Computed values

isolated neutral As–Bi atom pair, lowest electronic state found, head-on collision, by centre-of-mass energy; scalar-relativistic PBE0 (remark: not checked against measurements; lacks spin-orbit coupling, which matters here); r_min(E = 1 eV) 1.911 Å; r_min(E = 3 eV) 1.840 Å; r_min(E = 10 eV) 1.681 Å; r_min(E = 30 eV) 1.467 Å; r_min(E = 100 eV) 1.192 Å